LAK on r2SCAN geometries run on a-InGaZnO4, O atom (bonded to 1 In and 2 Ga; 3.82 Å from the defect) at interstitial H (charge +1; as a hydroxyl; nearest metals Ga at 2.4 Å, Ga at 2.7 Å, Zn at 2.7 Å, Ga at 2.8 Å and Ga at 3.2 Å) (remark: such values missed their lab check; a learned potential made the glass; includes a lasting rearrangement of the glass) finished: C_Q (e²qQ/h) of ¹⁷O = 5.07 MHz